Within DD-RSH-CAM, a Re-on-Al substitution in monoclinic ordered Ga$_{0.125}$Al$_{0.875}$N (Cm, #8) (ordered alloy, Wyckoff position 4b, coordinated by 4 N at an average distance of 1.89 Å) is found to have a distance from the Re atom to its nearest neighbour, N (charge +4) of 1.80 Å, a displacement of the Re atom from the lattice site (charge +4) of 0.02 Å, a distance from the Re atom to its nearest neighbour, N (charge +3) of 1.85 Å, a displacement of the Re atom from the lattice site (charge +3) of 0.05 Å, a distance from the Re atom to its nearest neighbour, N (charge +2) of 1.90 Å and a displacement of the Re atom from the lattice site (charge +2) of 0.09 Å.
Within HSE06 hybrid DFT, Re on Al's site in YAl3N4 (Cm) (an ordered alloy, on the 2a site with 4 N neighbours at a mean 1.96 Å) is found to have a distance from the Re atom to its nearest neighbour, N (charge -2) of 2.02 Å and a displacement of the Re atom from the lattice site (charge -2) of 0.69 Å.